Computed values

[r²SCAN+rVV10] K3Pm3NpS8 in R-3m: net magnetic moment excluding 4f moments = 0.00 μB per formula unit